BaBON (P2₁/c) by HSE06 => theoretical smallest valence-to-conduction band separation at the same k-point 4.05 eV, theoretical electronic band gap E_g with SOC included 4.05 eV, calculated density 4.96 g cm⁻³, E_hull (compound itself excluded from the hull) -45 meV atom⁻¹
NASICON-type Na₄Hf₂Si₃O₁₂ by HSE06 => theoretical smallest valence-to-conduction band separation at the same k-point 6.12 eV
CaHgCdF₆ (P6̄) by r²SCAN+rVV10 => theoretical smallest valence-to-conduction band separation at the same k-point 3.26 eV
MgSnO₂(OH)₂ (P2₁/c) by HSE06 => theoretical smallest valence-to-conduction band separation at the same k-point 4.76 eV
Lu2Mg5O8 (I4/mmm) by HSE06 => theoretical smallest valence-to-conduction band separation at the same k-point 5.34 eV
Ca₂AcPI₄ (P3m1) by HSEsol => theoretical smallest valence-to-conduction band separation at the same k-point 2.82 eV, theoretical electronic band gap E_g with SOC included 2.60 eV, calculated density 4.57 g cm⁻³, E_hull (compound itself excluded from the hull) 36 meV atom⁻¹
Li₄Ca₃Ge₂N₆ (C2/m) by HSE06 => theoretical smallest valence-to-conduction band separation at the same k-point 3.93 eV
BaHoCuTe3 (Cmcm) by HSE06 (remark: 4f levels left out) => theoretical smallest valence-to-conduction band separation at the same k-point 1.49 eV, theoretical electronic band gap E_g with SOC included 0.99 eV